[r2SCAN] Ti2Nb4Ge5 (#72): Fermi-level DOS projected onto Ti 3d orbitals (per eV per Ti atom) = 0.63, Fermi-level DOS projected onto Nb 4d orbitals (per eV per Nb atom) = 0.76, Fermi-level DOS projected onto Ge 4s orbitals (per eV per Ge atom) = 0.011, Fermi-level DOS projected onto Ge 4p orbitals (per eV per Ge atom) = 0.083
[r²SCAN+rVV10] AuMo6Te6 (#5): Fermi-level DOS projected onto Au 5d orbitals (per eV per Au atom) = 0.22, Fermi-level DOS projected onto Mo 4d orbitals (per eV per Mo atom) = 0.31, Fermi-level DOS projected onto Te 5s orbitals (per eV per Te atom) = 0.005, Fermi-level DOS projected onto Te 5p orbitals (per eV per Te atom) = 0.38
[r2SCAN] Lu2Ni21B6 (#225): Fermi-level DOS projected onto Lu 5d orbitals (per eV per Lu atom) = 0.20, Fermi-level DOS projected onto Lu 4f orbitals (per eV per Lu atom) = 0.003, Fermi-level DOS projected onto Ni 3d orbitals (per eV per Ni atom) = 0.57, Fermi-level DOS projected onto B 2p orbitals (per eV per B atom) = 0.18
[r²SCAN+rVV10] FePd2Te6 (C2/m): Fermi-level DOS projected onto Fe 3d orbitals (per eV per Fe atom) = 0.99, Fermi-level DOS projected onto Pd 4d orbitals (per eV per Pd atom) = 0.28, Fermi-level DOS projected onto Te 5s orbitals (per eV per Te atom) = 0.027, Fermi-level DOS projected onto Te 5p orbitals (per eV per Te atom) = 0.44
[r2SCAN] Sr2Mg6Ga3 (#189): Fermi-level DOS projected onto Sr 4d orbitals (per eV per Sr atom) = 0.65, Fermi-level DOS projected onto Ga 4s orbitals (per eV per Ga atom) = 0.027, Fermi-level DOS projected onto Ga 4p orbitals (per eV per Ga atom) = 1.07
[r2SCAN] ScPtCu2 (#59): Fermi-level DOS projected onto Sc 3d orbitals (per eV per Sc atom) = 0.56, Fermi-level DOS projected onto Pt 5d orbitals (per eV per Pt atom) = 0.19, Fermi-level DOS projected onto Cu 3d orbitals (per eV per Cu atom) = 0.098
[r2SCAN] Ba2Ag3Zn4In (#115): Fermi-level DOS projected onto Ba 5d orbitals (per eV per Ba atom) = 0.97, Fermi-level DOS projected onto Ag 4d orbitals (per eV per Ag atom) = 0.041, Fermi-level DOS projected onto Zn 3d orbitals (per eV per Zn atom) = 0.006, Fermi-level DOS projected onto In 5s orbitals (per eV per In atom) = 0.038, Fermi-level DOS projected onto In 5p orbitals (per eV per In atom) = 0.82
[r2SCAN] V3Mo2Pd (#123): Fermi-level DOS projected onto V 3d orbitals (per eV per V atom) = 0.88, Fermi-level DOS projected onto Mo 4d orbitals (per eV per Mo atom) = 0.37, Fermi-level DOS projected onto Pd 4d orbitals (per eV per Pd atom) = 0.34
[r2SCAN] Ti2Ni3In2 (R-3m): Fermi-level DOS projected onto Ti 3d orbitals (per eV per Ti atom) = 0.57, Fermi-level DOS projected onto Ni 3d orbitals (per eV per Ni atom) = 0.39, Fermi-level DOS projected onto In 5s orbitals (per eV per In atom) = 0.075, Fermi-level DOS projected onto In 5p orbitals (per eV per In atom) = 0.096
[r2SCAN] Ba2MnPt4Ga3 (#115): Fermi-level DOS projected onto Ba 5d orbitals (per eV per Ba atom) = 0.40, Fermi-level DOS projected onto Mn 3d orbitals (per eV per Mn atom) = 0.21, Fermi-level DOS projected onto Pt 5d orbitals (per eV per Pt atom) = 0.27, Fermi-level DOS projected onto Ga 4s orbitals (per eV per Ga atom) = 0.081, Fermi-level DOS projected onto Ga 4p orbitals (per eV per Ga atom) = 0.47
[r2SCAN] Zr4PdPt (#124): Fermi-level DOS projected onto Zr 4d orbitals (per eV per Zr atom) = 1.17, Fermi-level DOS projected onto Pd 4d orbitals (per eV per Pd atom) = 0.14, Fermi-level DOS projected onto Pt 5d orbitals (per eV per Pt atom) = 0.22
[r2SCAN] CaAu6Zn3 (#1): Fermi-level DOS projected onto Ca 3d orbitals (per eV per Ca atom) = 0.56, Fermi-level DOS projected onto Au 5d orbitals (per eV per Au atom) = 0.11, Fermi-level DOS projected onto Zn 3d orbitals (per eV per Zn atom) = 0.006
[r²SCAN+rVV10] CuCrTe4 (#12): Fermi-level DOS projected onto Cu 3d orbitals (per eV per Cu atom) = 0.075, Fermi-level DOS projected onto Cr 3d orbitals (per eV per Cr atom) = 0.14, Fermi-level DOS projected onto Te 5s orbitals (per eV per Te atom) = 0.012, Fermi-level DOS projected onto Te 5p orbitals (per eV per Te atom) = 0.26
[r2SCAN] Ni21Sb2P6 (#225): Fermi-level DOS projected onto Ni 3d orbitals (per eV per Ni atom) = 0.53, Fermi-level DOS projected onto Sb 5s orbitals (per eV per Sb atom) = 0.043, Fermi-level DOS projected onto Sb 5p orbitals (per eV per Sb atom) = 0.61, Fermi-level DOS projected onto P 3p orbitals (per eV per P atom) = 0.24
[r2SCAN] Ta3Mo2Mn (Cmmm): Fermi-level DOS projected onto Ta 5d orbitals (per eV per Ta atom) = 0.29, Fermi-level DOS projected onto Mo 4d orbitals (per eV per Mo atom) = 0.68, Fermi-level DOS projected onto Mn 3d orbitals (per eV per Mn atom) = 0.69
[r2SCAN] AcIr3Ge2 (#191): Fermi-level DOS projected onto Ac 6d orbitals (per eV per Ac atom) = 0.19, Fermi-level DOS projected onto Ac 5f orbitals (per eV per Ac atom) = 0.032, Fermi-level DOS projected onto Ir 5d orbitals (per eV per Ir atom) = 0.21, Fermi-level DOS projected onto Ge 4s orbitals (per eV per Ge atom) = 0.028, Fermi-level DOS projected onto Ge 4p orbitals (per eV per Ge atom) = 0.12
[r2SCAN] YPd9Zn2 (#123): Fermi-level DOS projected onto Y 4d orbitals (per eV per Y atom) = 0.56, Fermi-level DOS projected onto Pd 4d orbitals (per eV per Pd atom) = 0.94, Fermi-level DOS projected onto Zn 3d orbitals (per eV per Zn atom) = 0.018
[r2SCAN] Sr3Ag4Au2 (#12): Fermi-level DOS projected onto Sr 4d orbitals (per eV per Sr atom) = 0.39, Fermi-level DOS projected onto Ag 4d orbitals (per eV per Ag atom) = 0.026, Fermi-level DOS projected onto Au 5d orbitals (per eV per Au atom) = 0.040
[r2SCAN] Sr2Ni7P4 (Pmn21): Fermi-level DOS projected onto Sr 4d orbitals (per eV per Sr atom) = 0.33, Fermi-level DOS projected onto Ni 3d orbitals (per eV per Ni atom) = 0.68, Fermi-level DOS projected onto P 3p orbitals (per eV per P atom) = 0.40
[r2SCAN] La2Au3Zn4In (#115): Fermi-level DOS projected onto La 5d orbitals (per eV per La atom) = 1.33, Fermi-level DOS projected onto La 4f orbitals (per eV per La atom) = 0.14, Fermi-level DOS projected onto Au 5d orbitals (per eV per Au atom) = 0.084, Fermi-level DOS projected onto Zn 3d orbitals (per eV per Zn atom) = 0.010, Fermi-level DOS projected onto In 5s orbitals (per eV per In atom) = 0.056, Fermi-level DOS projected onto In 5p orbitals (per eV per In atom) = 0.61
[r2SCAN] SrPd3Si (#129): Fermi-level DOS projected onto Sr 4d orbitals (per eV per Sr atom) = 0.18, Fermi-level DOS projected onto Pd 4d orbitals (per eV per Pd atom) = 0.19, Fermi-level DOS projected onto Si 3p orbitals (per eV per Si atom) = 0.53
[r2SCAN] La4NiAl12 (#229): Fermi-level DOS projected onto La 5d orbitals (per eV per La atom) = 0.38, Fermi-level DOS projected onto La 4f orbitals (per eV per La atom) = 0.076, Fermi-level DOS projected onto Ni 3d orbitals (per eV per Ni atom) = 0.21, Fermi-level DOS projected onto Al 3p orbitals (per eV per Al atom) = 0.16
[r2SCAN] Ta3GaC (#63): Fermi-level DOS projected onto Ta 5d orbitals (per eV per Ta atom) = 0.54, Fermi-level DOS projected onto Ga 4s orbitals (per eV per Ga atom) = 0.011, Fermi-level DOS projected onto Ga 4p orbitals (per eV per Ga atom) = 0.11, Fermi-level DOS projected onto C 2p orbitals (per eV per C atom) = 0.070
[r2SCAN] Ca2Au (#62): Fermi-level DOS projected onto Ca 3d orbitals (per eV per Ca atom) = 0.60, Fermi-level DOS projected onto Au 5d orbitals (per eV per Au atom) = 0.038